{"formula": "GdNiAl4Ge2", "sg": "R-3m", "case": "tin incorporated on the germanium sublattice, 1 in 8", "xc": "r²SCAN", "density of states within about 0.4 eV of the Fermi level [states/eV per atom]": 0.220, "spin polarisation near the Fermi level [%]": 4.59, "net spin moment of the cell [μB]": 27.94, "largest spin moment on one atom [μB]": 7.080}
{"formula": "Mg2Zn3Ga4", "sg": "Fmmm", "case": "copper incorporated on the gallium sublattice, 1 in 16", "xc": "BEEF-vdW", "density of states within about 0.4 eV of the Fermi level [states/eV per atom]": 0.329}
{"formula": "B19 MoRh", "sg": "Pmma", "xc": "r²SCAN-L", "density of states within about 0.2 eV of the Fermi level [states/eV per atom]": 0.820, "mean Fermi velocity [10⁵ m/s]": 4.974}
{"formula": "Ti6Co2NiPd3", "sg": "Cmmm", "xc": "r²SCAN", "bulk modulus [GPa]": 175}